compound, case, method, remark, result
5-layer MoSe2 in AbA CaC BcB CaC AbA stacking, "atomic planes listed from the bottom, A/B/C for anions and a/b/c for cations", rev-vdW-DF2 with spin-orbit coupling, not checked against measurements, "electrostatic potential offset of layer 2 relative to layer 1 (averaged over each layer's atoms, layers labelled from the bottom) 63.1 mV; electrostatic potential offset of layer 3 relative to layer 2 (averaged over each layer's atoms, layers labelled from the bottom) 52.7 mV; electrostatic potential offset of layer 4 relative to layer 3 (averaged over each layer's atoms, layers labelled from the bottom) -52.7 mV; electrostatic potential offset of layer 5 relative to layer 4 (averaged over each layer's atoms, layers labelled from the bottom) -63.1 mV"
a 6-layer stack of BN in Ab Ca Ab Ca Ab Bc stacking, "sites lettered from the bottom, anions in capitals", rev-vdW-DF2, not checked against measurements, "electrostatic potential offset of layer 2 relative to layer 1 (averaged over each layer's atoms, layers labelled from the bottom) -102.8 mV; electrostatic potential offset of layer 3 relative to layer 2 (averaged over each layer's atoms, layers labelled from the bottom) 132.0 mV; electrostatic potential offset of layer 4 relative to layer 3 (averaged over each layer's atoms, layers labelled from the bottom) -130.8 mV; electrostatic potential offset of layer 5 relative to layer 4 (averaged over each layer's atoms, layers labelled from the bottom) 134.7 mV; electrostatic potential offset of layer 6 relative to layer 5 (averaged over each layer's atoms, layers labelled from the bottom) 108.0 mV"
6L WS2 (AbA/BcB/CaC/AbA/BcB/AbA), "atomic planes listed from the bottom, A/B/C for anions and a/b/c for cations", rev-vdW-DF2, not checked against measurements, "electrostatic potential offset of layer 2 relative to layer 1 (averaged over each layer's atoms, layers labelled from the bottom) -52.2 mV; electrostatic potential offset of layer 3 relative to layer 2 (averaged over each layer's atoms, layers labelled from the bottom) -61.0 mV; electrostatic potential offset of layer 4 relative to layer 3 (averaged over each layer's atoms, layers labelled from the bottom) -61.1 mV; electrostatic potential offset of layer 5 relative to layer 4 (averaged over each layer's atoms, layers labelled from the bottom) -60.4 mV; electrostatic potential offset of layer 6 relative to layer 5 (averaged over each layer's atoms, layers labelled from the bottom) 51.4 mV"